DFT results

AgSb2As [P4mm] was studied in r²SCAN, where its CIELAB lightness equals 93, its CIELAB a* (+ red, − green) equals -3, its b* (CIELAB color) equals 7 and its C* value in CIELAB color space equals 7.

Zr2Ir3Si4 [Cmce] was studied in r²SCAN, where its CIELAB lightness equals 75, its CIELAB a* (+ red, − green) equals -1, its b* (CIELAB color) equals 5 and its C* value in CIELAB color space equals 5.